Simulation summary

At the PBE+D3(BJ) level, a neutral Se-on-Mo antisite (site 2 of 2) in TaMo3Se8 in P-6m2 (36-atom cell) shows an average outward relaxation of the first-neighbor shell around the defect of 0.147 Å and a largest displacement magnitude among host-lattice atoms of 0.203 Å.

At the PBEsol level, a (0 1 0)-oriented surface of VWSi$_{4}$ in Cmmm, No. 65 (d$_{slab}$ = 15.6 Å) shows a surface energy of 2.6 J/m2.

At the PBE level, WTa2Al9 in Fmmm shows a density of states within about 0.4 eV of the Fermi energy of 0.284 states/eV per atom.

According to PBE, potassium replacing ytterbium (K$_\text{Yb}$) in YbMg$_{2}$SbBi in P3m1, No. 156 (x_K = 16.7%) has a unit-cell parameter a of 4.736 Å, a unit cell dimension c of 7.679 Å, an avg. dopant–NN distance (6 neighbors) of 3.413 Å and a relative variation of the volume per atom of 1.683 %.

According to PBEsol, the neutral zinc vacancy (V$_\text{Zn}$) in ScTaReZn in F$\bar{4}$3m, No. 216 (32-site supercell, all Δμ = 0 relative to the elemental phases) has a formation energy E$_{f}$ of 1.6 eV.

According to PBEsol, ZnMn$_{2}$Se$_{4}$ in Fd$\bar{3}$m, No. 227 has a unit-cell parameter a of 10.45 Å, a ρ of 5.715 g/cm^3, an average distance from each atom to its closest neighbor of 2.455 Å and a mean interatomic distance between zinc and its 4 nearest neighbouring atoms of 2.429 Å. As measured, it has a = 10.9 Å (spinel).

According to PBE, Ti$_{2}$Ru$_{3}$Al$_{3}$ in P$\bar{4}$m2, No. 115 has a unit-cell parameter a of 3.791 Å and a unit cell dimension c of 8.145 Å.

At the PBE+D3 level, bismuth replacing tellurium (Bi$_\text{Te}$) in orthorhombic copper monotelluride (x_Bi = 6.25%) shows a density of states within about 0.4 eV of the Fermi energy of 0.371 states/eV per atom.